When Ta2Ru3 (I4/mmm) is calculated with r2SCAN+SOC (remark: doubtful: it includes the strain energy of another functional's geometry), the formation energy from the elements is -0.31 eV atom⁻¹. We ran LDA on monoclinic NiP₂ (C2/c) (remark: doubtful: it includes the strain energy of another functional's geometry) and found that its formation energy from the elements is -0.44 eV atom⁻¹. As measured, it has a formation enthalpy of -40 kcal/mol, or -0.578 eV/atom (298 K). When Mo₂Co₃Pt (P-6m2) is calculated with r2SCAN, the formation energy from the elements is 0.18 eV atom⁻¹. We ran MS-B86bl on HfVB₂ (Amm2) and found that its formation energy from the elements is -0.73 eV atom⁻¹. When IrCu₅ (R32) is calculated with PBEsol, the formation energy from the elements is 0.09 eV atom⁻¹. We ran vdW-DF-C09 on Mg₂CdZnSe₃S (Cm) and found that its formation energy from the elements is -0.99 eV atom⁻¹. When ScHBrI (R3m) is calculated with LDA, the formation energy from the elements is -1.66 eV atom⁻¹. We ran HSE06 on MgZnGeO₄ (Imma) and found that its formation energy from the elements is -2.05 eV atom⁻¹. When La2YScO8 (Cm) is calculated with HSE06, the formation energy from the elements is -2.95 eV atom⁻¹. When ordered HfIn₀.₅Al₀.₅ (I-4m2) is calculated with mBEEF, the formation energy from the elements is -0.29 eV atom⁻¹. We ran GAM on PtGeS (P213) and found that its formation energy from the elements is -0.32 eV atom⁻¹. When Pd₆AgAu₃Sb₂ (Cm) is calculated with LDA, the formation energy from the elements is -0.24 eV atom⁻¹. When LaPt₄Zn (F-43m) is calculated with r2SCAN+D3(BJ), the formation energy from the elements is -0.81 eV atom⁻¹. We ran r2SCAN on NbCo₂Ti (Fm-3m) and found that its formation energy from the elements is -0.27 eV atom⁻¹. When BeGaB (F-43m) is calculated with r2SCAN, the formation energy from the elements is 0.15 eV atom⁻¹. When AlLaAgIn (F-43m) is calculated with LDA, the formation energy from the elements is -0.29 eV atom⁻¹. We ran r2SCAN on La₃AlO (Pm-3m) and found that its formation energy from the elements is -1.49 eV atom⁻¹. We ran OFR2 on BaHN (I4mm) and found that its formation energy from the elements is -0.73 eV atom⁻¹. In experiments on BaHN (Fm-3m), the formation enthalpy is -225 kJ/mol (298 K). We ran PBEsol on ZnMoN2 (P63/mmc) and found that its formation energy from the elements is -0.41 eV atom⁻¹. We ran OFR2 on L12 Pt₃Cd and found that its formation energy from the elements is -0.20 eV atom⁻¹. When Rb₂KInIBr₃ (Pm) is calculated with PET-OMat-S (machine-learned potential), the formation energy from the elements is -1.53 eV atom⁻¹. When Cs₂SnZn₂Te₄ (C2/m) is calculated with SCAN+rVV10 (remark: doubtful: it includes the strain energy of another functional's geometry), the formation energy from the elements is -0.69 eV atom⁻¹. We ran MACE-MPA-0 (machine-learned potential) on LiFe₂Si (Fm-3m) and found that its formation energy from the elements is -0.17 eV atom⁻¹. When MoCo₅ (Cmmm) is calculated with PBEsol, the formation energy from the elements is 0.03 eV atom⁻¹. We ran r2SCAN on BeMg₂CdTe₄ (P-42m) and found that its formation energy from the elements is -0.75 eV atom⁻¹. When FeNiCu₂ (I-4m2) is calculated with PBEsol, the formation energy from the elements is 0.08 eV atom⁻¹. When Ag₅Al₃ (Cmmm) is calculated with MS1 (remark: doubtful: it includes the strain energy of another functional's geometry), the formation energy from the elements is -0.16 eV atom⁻¹. We ran PBEsol on TaAg₂ (Cmcm) and found that its formation energy from the elements is 0.37 eV atom⁻¹. We ran PBEsol on MoCu2Au2 (P-3m1) and found that its formation energy from the elements is 0.16 eV atom⁻¹. We ran optB86b-vdW on YScAg₄ (C2/m) (remark: doubtful: it includes the strain energy of another functional's geometry) and found that its formation energy from the elements is -0.33 eV atom⁻¹. We ran HSE06 on ordered Sn₀.₃₇₅Ge₀.₆₂₅ (Amm2) and found that its formation energy from the elements is 0.07 eV atom⁻¹. When YNi₂Al₃ (P6/mmm) is calculated with RPA@r2SCAN, the formation energy from the elements is -0.64 eV atom⁻¹.